anti-ThCr2Si2-type BiEr2O2; SevenNet-0 (machine-learned potential); formation energy: -2.7 eV/atom
K2SrCd2S4 (potassium strontium cadmium sulfide) [No. 12]; r²SCAN; formation energy: -1.4 eV/atom
Zr4CSb2P [No. 164]; r²SCAN; formation energy: -1.0 eV/atom
B7NAs6 [No. 146]; GGA-PBEsol; formation energy: 0.0 eV/atom
BaCaAs2 (barium calcium arsenide) [No. 187]; rVV10 (remark: doubtful: it includes the strain energy of another functional's geometry); formation energy: -1.1 eV/atom
Ir-Cu-Al compound IrCu2Al4 [No. 65]; OFR2; formation energy: -0.5 eV/atom
HgZnGe2Bi4 [No. 82]; r²SCAN; formation energy: 0.2 eV/atom
Ga3InN2As2 [No. 156]; r²SCAN; formation energy: -0.1 eV/atom